Simulation summary

| crystal | space group | case | theory | result |
|---|---|---|---|---|
| B2NAs | P-4m2 | at 6 GPa | LDA | V/N 9 A^3/atom |
| ZrWN | P4/nmm | - | HSEsol | calculated VBM–CBM gap 0.0 eV |
| NiCuAl₂ | P-6m2, no. 187 | - | PBEsol | ρ 5.742 g/cm³; mean nearest-neighbour distance 2.478 Å; length of lattice vector a 2.749 Å; lattice constant c 7.784 Å; mean bond length between the Ni site and its 12 nearest neighbours 2.597 Å |
| WRuN | R3m, no. 160 | - | PBEsol | DOS near E_F (about ±0.2 eV) 0.481 states/eV per atom; average v_F 3.496 10⁵ m/s; direction-averaged Drude plasma frequency 3.908 eV; ω_p (basal plane) 4.326 eV; Drude ħω_p (c-axis component) 2.898 eV; ρ_0λ averaged over transport directions 12.46 10⁻¹⁶ Ω m² |